Computed values

PBE+D3(BJ) gives trigonal Hf3 S6 Se4 Ta2 (P3m1) (-1.2% (0001) biaxial strain) a density of states within about 0.4 eV of the Fermi level of 0.301 states/eV per atom, an energy relative to the unstrained cell of 3.080 meV/atom and a mean in-plane stress, positive in tension of -1.817 GPa.

LDA predicts that PtSTe (Cm) has a density of states within about 0.4 eV of the Fermi level of 0.305 states/eV per atom.